DFT results

Q: What does PBEsol give for the band of the bend of OH bonded to Si (mixed with the Si-O stretch of OH bonded to Si; motion of the slab's own bonds; 4 modes per cell) at the reacting site before the step O-H* + MoOCl4 → O-MoOCl3* + HCl on Q³ α-cristobalite SiO2(101) surface (4.9 SiOH nm⁻²) (1.6 nm² surface cell) (remark: not checked against measurements)?
A: The infrared intensity I_⊥ (per cell, field perpendicular to the surface plane) is 50 km/mol.